Simulation summary

DFT-r2SCAN predicts that cubic La3Bi5O12(100) surface (I-43m) has a surface energy per unit area of 0.72 J/m².
DFT-r2SCAN predicts that trigonal SrMg2As2 (P-3m1) has an electron effective mass in the lightest direction of 0.28 m₀, a maximum directional electron effective mass of 1.88 m₀, an interband spacing to the next-higher band at the electron band edge of 2.21 eV, a minimum energy separation to the next conduction band for states near the CBM of 1.34 eV, an energy separation between the CBM and the opposite-spin conduction band edge of 0.00 eV and a lowest hole effective mass in any crystal direction of 0.62 m₀.
r2SCAN with independent particles and G0W0's gap gives tetragonal Ba2HfS4 (I4/mmm) (gap: G0W0, wavelength: 589, thickness: 500) a variation of the optical absorption onset with polarisation of 0.94 eV, an optical absorption coefficient α at 589 nm of 0.00 per μm, a photovoltaic efficiency limit for an absorber thickness of 500 nm of 10.8 % and a high-frequency dielectric constant ε∞ in the independent-particle approximation of 5.67.
HSE06 with spin-orbit coupling gives orthorhombic Sr3Ga2N4 (Pnna) an Eg,dir − Eg (HSE06+SOC) of 0.00 eV and an Eg(HSE06) − Eg(HSE06+SOC) of 0.00 eV.
DFT-r2SCAN predicts that orthorhombic NaScP2S6 (Fdd2) has a theoretical density of 2.11 g/cm3, a decomposition energy (negative if stable) of -48 meV per atom and a cohesive energy of the solid of 3.98 eV atom⁻¹.
r2SCAN+D4 gives orthorhombic SbS (Pbcn) a calculated Eg of 0.80 eV.
DFT-r2SCAN predicts that Ti2VC2 (R-3m) has a ΔEf of -0.72 eV atom⁻¹.
the study of a defect (r2SCAN, against HSE06's band edges) gives the point defect Mg_i in trigonal SrCa2O3 (P-3m1) a defect formation energy E_f (EF at midgap, most favorable chemical potentials) of 1.13 eV and a formation energy of the interstitial with the Fermi level at midgap, referenced to the pure element of 1.02 eV.
DFT-r2SCAN predicts that orthorhombic titanium diphosphide (Pnma) has a mean atomic volume of 14.2 A^3/atom.
DFT-r2SCAN predicts that Co3Ru (Pm-3m) has a G-modulus of 77 GPa and a Young's modulus E of 204 GPa.
DFT-PBEsol predicts that rhombohedral TlAuO2 (R-3m) has a G-modulus of 18 GPa and a Young's modulus E of 51 GPa.
r2SCAN0 gives YZn8Ti7F48 (R-3) a calculated Eg of 0.69 eV.
DFT-r2SCAN gives tetragonal Gd2BiN (P4/nmm) (remark: the magnetic order is undecided) a largest atomic magnetic moment of 6.92 μ_B, a saturation magnetization of 1.69 T, a magnitude of the spin polarisation P at the Fermi energy of 100 % and a min(E_non-FM) − EFM of 1 meV per magnetic atom.
DFT-r2SCAN gives orthorhombic Ru3IrO8 (Immm) a mean atomic volume of 10.5 A^3/atom.
DFT-r2SCAN predicts that orthorhombic ordered W0.5Mo0.5(111) surface (Cmmm) has a surface energy per unit area of 3.29 J/m².
RPBE gives orthorhombic Hf2ZrP (Cmcm) a DFT (RPBE) adsorption energy for H* of -1.054 eV.